Computed values

initially bare diamond(100), with symmetric dimers (2×1), after adsorbing 2.0 Cl per nm², 1.01 nm² cell by r2SCAN+rVV10 (remark: from a provisional projection; r2SCAN+rVV10's magnetism here may be an artefact) -> mean ICOHP per Cl-C bond, added Cl with 1 C neighbors -8.59 eV, mean Cl-C bond order (ICOBI) for added Cl bonded to 1 C 0.98